crystal; space group; functional; remark; E_form [eV/atom]; experiment
Co₃Mn₂CuO₈; R3̄m; PBE+U; -; -1.48; -
CoCa₈; Fm3̄m; TPSS; doubtful: it includes the strain energy of another functional's geometry; 0.09; -
NbMoCr2N2; P4mm; WC; doubtful: it includes the strain energy of another functional's geometry; -0.64; -
cubic perovskite thallium cadmium fluoride; -; MS1; -; -1.95; -
V4Pt5Pd; P4/mmm; PET-MAD-S 1.6 (machine-learned potential); -; -0.54; -
MnNi₂Sb; P4₂/mmc; DFT (PBEsol); -; 0.05; -
ScSiSe₃; R3̄; PET-MAD-S 1.6+D3(BJ) (machine-learned potential); -; -1.23; -
ZnNi₃La₂Sb₄; P4̄m2; SOGGA; -; -0.69; -
Sc3NiCu2Al3; P-62m; DFT (PBEsol); -; -0.55; -
CdBe₂Se₃; Cc; DFT (PBEsol); -; -0.68; -
NiPt₄RuSi₄; Amm2; BEEF-vdW; -; -0.51; -
dichromium nitride; P4₂/mnm; DFT (PBEsol); -; -0.46; Cr2N (hexagonal, P-31m): formation enthalpy = -125.5 kJ/mol (298 K)